crystal	symmetry	system	method	IP [eV]
SrBe2N2	I4/mcm	(100) surface, 11.2 Å film	revTPSS	4.8
tetragonal Cu2MoSe4	P-42m	nanosheet, 1-layer	rev-vdW-DF2	5.3
FrLuS2	-	(11-20) surface slab, around 8 Å in thickness, indices relative to the ordered structure's axes, outermost Fr exchanged for Rb	HISS	5.3
CdGeTeO6	P312	(11-20) surface, 5.1 Å film	HISS	9.5
orthorhombic Al3B2As5	Imm2	(100) face, film 7.4 angstroms in thickness	HSE06	5.6
anticotunnite Li2O	-	(001) face, film 11.7 angstroms in thickness	r2SCAN	4.0
MgPb3S4	R-3m	(11-20) surface, 4.0 Å film	LDA	5.3
orthorhombic SrAu2SiSe4	I222	(100) face, film 13.1 angstroms in thickness	r2SCAN+D4	5.6
trigonal Pb2CdSe3	P-3m1	(10-10) face, film 10.9 angstroms in thickness	HSE12	5.4
rhombohedral Cd4ZnSe2Te3	R3m	(11-20) face, film 4.4 angstroms in thickness	optPBE-vdW	5.7
hexagonal La2AsSb	P6_3/mmc	(11-20) face, film 6.6 angstroms in thickness	HSE06	3.7
monoclinic Li3TaO4	C2/m	(010) face, film 7.6 angstroms in thickness	r2SCAN	7.0